sigma-9 (114)[1$\bar{1}$0] symmetric tilt grain boundary in bcc Mo containing Br (one segregated atom for every 0.84 nm² of boundary) was studied in r²SCAN (remark: only its sign was checked against measurements), where its solute-induced change in the work of separation per solute atom in the Rice-Wang model, lowest-energy site on either fracture surface (negative = embrittling) equals -4.85 eV and its Δ(2γ_int), solute at its most stable site on either fracture surface equals -0.92 J/m².
Bi on As's site at the Ga core of the Lomer edge dislocation in GaAs (space group F-43m) (Burgers vector 1/2⟨110⟩, line along ⟨110⟩, glide plane (001), core structure: 5/7 ring, one defect per 16.0 Å of line) was studied in r²SCAN (remark: this method missed its lab check in Si; the clean dislocation would itself be charged; the crystal between the cell's cores is strongly sheared), where its defect–dislocation interaction energy at defect charge q = 0, with attraction counted as positive equals 1.09 eV.
Within r²SCAN, tin diffusing by the vacancy mechanism in tungsten monocarbide (space group P$\bar{6}$m2) (substituting for W, as a complex with a vacant W site) is found to have a net atomic charge of Sn from Bader analysis, lowest-energy state of 1.29 e, a magnetic moment of the tin atom in the minimum-energy configuration of 0 μ_B, a relaxation volume Ω$_{rel}$ of the lowest-energy state of 3.5 Å3, a shortest Sn–C interatomic distance in the most stable configuration of 2.33 Å and a shortest Sn–W interatomic distance in the most stable configuration of 2.94 Å.
Within LAK on r2SCAN geometries, the nearest metal to an H on metal at an O vacancy holding two H (charge 0) in amorphous multicomponent oxide with In, Ga and Zn cations in a mole ratio of 4:1:1 (remark: such values missed their lab check, which had only other elements; a learned potential made the glass; some sites include a lasting rearrangement of the glass) is found to have an average absolute ¹¹⁵In quadrupole coupling constant C_Q over 10 sites occupied by In of 223 MHz, a lowest absolute value of C_Q(¹¹⁵In) across 10 sites occupied by indium of 75 MHz, a highest absolute value of C_Q(¹¹⁵In) across 10 sites occupied by indium of 304 MHz, a variability (1 SD) in the magnitude of the ¹¹⁵In QCC (C_Q) across 10 In-occupied sites of 65 MHz, a ¹¹⁵In quadrupole coupling constant magnitude C_Q averaged over the 4 sites where the ¹¹⁵In bonds to 4 O and 1 H of 259 MHz and a ¹¹⁵In quadrupole coupling constant magnitude C_Q averaged over the 5 sites where the ¹¹⁵In bonds to 5 O and 1 H of 193 MHz.
A $\mathrm{C_{O}}$ center in hexagonal lanthanum sesquioxide (total magnetization (μB): 1 for q = +5, 0 for q = +4, metastable minimum for q = +4) was studied in HISS (remark: one charge is never the lowest (negative U); an unsure charge correction; the host also self-traps holes; such barriers missed their lab check, and real ones can be far lower), where its classical hole capture barrier at charge +4 from the configuration coordinate diagram equals 0.23 eV and its activation barrier for capture of a hole at charge +4, Marcus model equals 0.27 eV.
Within r2SCAN ΔSCF, $\mathrm{P_{Si}}$–$\mathrm{Va_{O}}$ in zirconium(IV) silicate (space group I4$_1$/amd) (charge +1, atom: P with 3 O at 1.60 Å, part of the defect) (remark: such values missed their lab check, which had only other elements) is found to have a P 2p binding energy minus that of phosphorus substituting for silicon in charge state +1 of -1.85 eV, an initial-state component of the P 2p XPS chemical shift, referenced to phosphorus substituting for silicon in the +1 charge state of -1.37 eV and a final-state contribution to the P 2p core-level shift relative to P on the Si site in charge state +1 of -0.48 eV.
Within RPBE//rev-vdW-DF2, the reaction ZrCpCl* → Zr(Cp)* + Cl* on Al-terminated D023-ZrAl3(110) (remark: this method puts whole depositions too far uphill) is found to have an energy change of the surface reaction, each species adsorbed on its own of -0.23 eV.
splitting of chemisorbed SiBr$_3$I into adsorbed SiBr$_2$I and a bromine adatom on Si-terminated Mo$_5$Si$_3$(110) was studied in harmonic transition-state theory on rev-vdW-DF2 (remark: this method missed its lab check on barriers; DFT didn't follow the whole path), where its base-10 logarithm of the forward reaction rate constant in s⁻¹ at 200 °C equals 11.5, its base-10 logarithm of the forward reaction rate constant in s⁻¹ at 300 °C equals 11.7, its base-10 logarithm of the forward reaction rate constant in s⁻¹ at 400 °C equals 11.8, its log10 k$_b$ (s⁻¹ per site, unit coverages) at 300 °C equals -4.7 and its log10 of the reaction probability per incident gas molecule at 300 °C equals 0.0.